When a silver substitutional on lead (AgPb) in lead zirconium titanium oxide (Pb$_2$ZrTiO$_6$) in R3m, No. 160 (lattice site of multiplicity 3 and Wyckoff letter a, bonded to 9 O, bond lengths averaging 2.77 Å) is calculated with HSE06, the distance between Ag and its nearest neighbor O in the +1 charge state is 1.98 angstrom, the off-center distance of the Ag dopant, charge state +1 is 1.41 angstrom, the distance between Ag and its nearest neighbor O in the -1 charge state is 2.56 angstrom, the off-center distance of the Ag dopant, charge state -1 is 0.19 angstrom, the distance between Ag and its nearest neighbor O in the -2 charge state is 2.59 angstrom and the off-center distance of the Ag dopant, charge state -2 is 0.13 angstrom.
When a silver substitutional on titanium (AgTi) in rhombohedral TiBaO$_3$ is calculated with DD-RSH-CAM, the distance between Ag and its nearest neighbor O in the 0 charge state is 1.98 angstrom, the off-center distance of the Ag dopant, charge state 0 is 0.18 angstrom, the distance between Ag and its nearest neighbor O in the -1 charge state is 2.11 angstrom, the off-center distance of the Ag dopant, charge state -1 is 0.13 angstrom, the distance between Ag and its nearest neighbor O in the -2 charge state is 2.15 angstrom and the off-center distance of the Ag dopant, charge state -2 is 0.12 angstrom.
We ran r2SCAN on a silver interstitial (Ag$_{i}$) in bixbyite La$_2$O$_3$ (remark: this charge state isn't settled) and found that its distance between Ag and its nearest neighbor O in the +3 charge state is 2.07 angstrom.
When a silver interstitial (Ag$_{i}$) in wurtzite BeO is calculated with DD-RSH-CAM (remark: this charge state isn't settled), the distance between Ag and its nearest neighbor O in the -3 charge state is 2.07 angstrom, the distance between Ag and its nearest neighbor O in the -4 charge state is 2.03 angstrom and the distance between Ag and its nearest neighbor O in the -5 charge state is 2.04 angstrom.
When Ag on Y's site in YAG (Y3Al5O12) in Ia-3d is calculated with DD-RSH-CAM (remark: this charge state isn't settled), the distance between Ag and its nearest neighbor O in the +4 charge state is 1.92 angstrom, the off-center distance of the Ag dopant, charge state +4 is 0.54 angstrom, the distance between Ag and its nearest neighbor O in the +3 charge state is 2.09 angstrom and the off-center distance of the Ag dopant, charge state +3 is 0.47 angstrom.
We ran DD-RSH-CAM on a silver interstitial (Ag$_{i}$) in Aurivillius-phase Ta$_2$Bi$_2$SrO$_9$ in Cmc2$_1$, No. 36 and found that its distance between Ag and its nearest neighbor O in the +3 charge state is 1.96 angstrom, its distance between Ag and its nearest neighbor O in the +2 charge state is 2.12 angstrom and its distance between Ag and its nearest neighbor O in the +1 charge state is 2.21 angstrom.